Computed values

crystal & space group & theory & average electron effective mass [m0] & measured \\
\hline
C17H12FNO3 & P21 & r2SCAN+rVV10 & 8.50 & - \\
perovskite HfSrS$_3$ & Pnma & r²SCAN & 0.46 & - \\
Nb2O5 & P1 & r²SCAN & 0.75 & Nb2O5 (α): electron mass = 4 m_e (oxygen-deficient, n-type, Seebeck effect) \\
NbMnBiO$_5$ & P$\bar{1}$ & r2SCAN+U & 2.50 & - \\
TlPmSe$_2$O$_6$ & C2/c & r²SCAN & 1.30 & - \\
AuOF & R$\bar{3}$ & r²SCAN & 2.10 & - \\
Th2Se5 & Pbcn & r²SCAN & 0.23 & - \\
La2PdSe3 & Pnma & r2SCAN+rVV10 & 1.10 & - \\
BeLi$_2$I$_4$ & I$\bar{4}$2m & r2SCAN+rVV10 & 0.56 & - \\
pyrochroite MnO$_2$H$_2$ & P$\bar{3}$m1 & r2SCAN+U+rVV10 & 0.42 & - \\
VPaRbO$_5$ & C2/c & r²SCAN & 3.40 & - \\
CaRuBO5 & C2/c & r²SCAN & 1.10 & - \\
OsLi$_6$RbO$_6$ & R$\bar{3}$m & r²SCAN & 45.00 & - \\
ScCuBaTe$_2$S & Cmcm & r2SCAN+rVV10 & 0.48 & - \\
K2HfTiO5 & Cmc21 & r²SCAN & 10.00 & - \\
Rb2Li2PaSe4 & C2/m & r2SCAN+rVV10 & 7.20 & - \\
Hf$_2$CuLaN$_4$ & Cmcm & r²SCAN & 0.85 & - \\
MnCe2BaN4 & Cmcm & r²SCAN & 2.20 & - \\
Dy$_2$SmNa$_3$S$_6$ & C2/m & r²SCAN & 0.55 & - \\
AcTcO4Br & C2/m & r²SCAN & 7.60 & - \\
IrCs$_2$Cl$_6$ & Fm$\bar{3}$m & r2SCAN+rVV10 & 5.00 & - \\
OsSe2 & C2/m & r2SCAN+rVV10 & 1.10 & - \\
RhNiKBr$_6$ & P312 & r2SCAN+U+rVV10 & 5.20 & - \\
CdSnP14 & Pnma & r²SCAN & 1.20 & - \\
LiGaC$_2$O$_6$ & R$\bar{3}$ & r²SCAN & 0.86 & - \\
Na$_2$Mg(SO$_3$)$_2$·2H$_2$O & P$\bar{1}$ & r2SCAN+rVV10 & 1.20 & - \\
Ca$_2$Sr$_2$Sb$_2$S & I4/mmm & r2SCAN+rVV10 & 0.31 & - \\
Na3AsS4 & I-43m & r²SCAN & 0.64 & - \\
Rb4EuI6 & R-3c & r2SCAN+rVV10 & 0.37 & - \\
Np2ZnCs2S6 & C2/m & r2SCAN+rVV10 & 8.80 & - \\
NbAmNaKO$_5$ & P4/nmm & r²SCAN & 11.00 & - \\
Ba3Mo2O6N2 & R-3m & r²SCAN & 1.50 & - \\